* the reaction N2H4* → NH2NH* + H* on Mo(110): RPBE//rev-vdW-DF2 (remark: not checked against measurements) energy change of the surface reaction, each species adsorbed on its own -1.12 eV
* dissociation of adsorbed MoO2(NH2)Cl2 into adsorbed MoO2(NH)Cl2 and H on Mo/N-terminated β-Mo2N(001): optB88-vdW//rev-vdW-DF2 (remark: this method puts whole depositions too far uphill) energy change of the surface reaction, each species adsorbed on its own 0.51 eV
* otherwise clean Si(001)-2×1, with its top layer of Ge, reaction SiHCl* → Si* + HCl(g) (elimination from an adsorbed fragment; the group's Cl leaves with one of its own H atoms) bridging neighbouring atoms of two dimers in one row (Ge and Ge), 2.36 nm² cell: r2SCAN+rVV10 (remark: not checked against measurements; the initial surface has a lower form) reaction energy ΔEr to the isolated products 1.77 eV
* surface reaction C2H4(ads) + O(ads) → CH2CH(ads) + OH(ads) on Ru(0001): rev-vdW-DF2 (remark: not checked against measurements) energy change of the surface reaction, each species adsorbed on its own 0.42 eV
* porous organosilica glass (SiCOH) with Me/Si = 2/3 (simulation cell: Si27C18O45H54), reaction Si-CH3 + H2O → Si-OH + CH4 of one molecule with one Si-CH3 bond, representative scissile bond of 1.84 Å, attacked Si center bearing 3 O and 1 C, departing C bearing 3 H and 1 Si, angled 111°, 111° and 111° from that bond: PBE0-D3(BJ) on r2SCAN+rVV10 geometries (remark: the same calculation in r2SCAN+rVV10 missed its lab check on reaction energies; the glass is a bond-switching model) reaction energy (relative to the gas-phase molecule and pristine glass, by-product in the gas phase, negative if exothermic) -1.01 eV
* reaction Rh(cod)(Cp)* → Rh(cyclo[CH2CH2CHCHCH2CHCHCH])(Cp)* + H* on Rh(211), cod: 1,5-cyclooctadiene: rev-vdW-DF2 (remark: this method puts whole depositions too far uphill) energy change of the surface reaction, each species adsorbed on its own -1.21 eV
* elementary step N2* → 2N* on Ir(111) in the presence of 3.9 NH* per nm², in-plane cell area 1.03 nm²: optB88-vdW//rev-vdW-DF2 (remark: not checked against measurements; the layer rearranges into a lower form than its reference; the search may have missed a lower arrangement of the layer) energy change of the surface reaction, each species adsorbed on its own 0.57 eV
* bare C54-TiSi2(001), reaction [C2H3O2]* + Hf(NMe2)4 → NMe2* + [C2H3O2]Hf(NMe2)3* (Hf(NMe2)4 = tetrakis(dimethylamido)hafnium) at a full inhibitor layer of acetic acid (bound by AcOH → C2H3O2* + H*; 3.2 per nm²), less one molecule per cell,, 1.57 nm² cell: rev-vdW-DF2//r2SCAN+rVV10 (remark: not checked against measurements; the slab has a lower form) reaction energy to the adsorbed products, relative to the separated reactants -1.00 eV
* Pt(111) with 0.9×10¹⁴ cm⁻² O adsorbed on the terrace, etch step *PtO + *O → PtO2(g) (the Pt is an adatom, and takes O from the terrace), surface area of 1.07 nm² per cell: rev-vdW-DF2//r2SCAN+rVV10 (remark: not checked against measurements; a structure isn't fully relaxed; its electronic state is in doubt) energy of reaction forming the adsorbed product, lowest-energy structure found -0.47 eV, energy to desorb the gaseous product from its lowest-energy adsorbed form found 2.84 eV
* bond scission in C2H2* yielding CHC* + H* on Si-terminated TiSi(210) (axes chosen so that b < c < a): optB88-vdW//rev-vdW-DF2 (remark: not checked against measurements) energy change of the surface reaction, each species adsorbed on its own 0.61 eV
* surface reaction TiCpCl3(ads) + AlH(CH3)2(ads) → TiCpCl2(ads) + AlH(CH3)2Cl(ads) on Al-terminated Al3Ti(110): RPBE//rev-vdW-DF2 (remark: this method puts whole depositions too far uphill) energy change of the surface reaction, each species adsorbed on its own -0.37 eV
* amorphous HfO2 film surface with an areal OH density of 6.7/nm², reaction Hf(NMe2)4 → HfC8H24N4(H)* (in which the surface's O-H bond parts, with what it took from the surface in brackets; Hf(NMe2)4 = tetrakis(dimethylamido)hafnium) at a full inhibitor layer of butylamine (bound by BuNH2 + OH* → C4H10N* + H2O; 4.2 per nm²), A = 1.19 nm² per cell: rev-vdW-DF2//r2SCAN+rVV10 (remark: not checked against measurements; a product has no bond to the surface, and might desorb; one patch of a glass that a learned potential made) reaction energy to the adsorbed products, relative to the separated reactants 0.41 eV
* reaction TaCp(CO)2* → Ta(CO)2* + (Cp)* on Si-terminated TaSi2(10-12): optB88-vdW//rev-vdW-DF2 (remark: this method puts whole depositions too far uphill; the surface itself rearranges) energy change of the surface reaction, each species adsorbed on its own 1.24 eV
* reaction RuO2* → RuO* + O* on Al-terminated RuAl(100) precovered with 20.5 O per nm², in-plane cell area 1.07 nm²: optB88-vdW//rev-vdW-DF2 (remark: this method puts whole depositions too far uphill; the surface itself rearranges; the layer rearranges into a higher form than its reference, and a lower one may exist; an adsorbed state may be short-lived; the layer has a lower arrangement that the search missed; may include a further rebuilding of the surface) energy change of the surface reaction, each species adsorbed on its own -4.23 eV
* hydroxylated (-111) surface of monoclinic ZrO2, with 4.5 bridging OH groups per nm², reaction O-H* + MoCl5 → O-MoCl4* + HCl at a full inhibitor layer of butylphosphonic acid (bound by BuPO3H2 + OH* → PC4H10O3* + H2O; 4.5 per nm²), less one molecule per cell,, A = 1.33 nm² per cell: rev-vdW-DF2//r2SCAN+rVV10 (remark: not checked against measurements; a surface atom is drawn up, over an unknown barrier; other bonds change too; the reference layer relaxed to a lower form; the separated products may be too high) energy of the separated products relative to the separated reactants -0.81 eV
* SiH2CH3(ads) → CH3(ads) + SiH2(ads) on RhSi(011) with Si termination, MnP structure type, axes b < a < c: rev-vdW-DF2 (remark: not checked against measurements) energy change of the surface reaction, each species adsorbed on its own -0.09 eV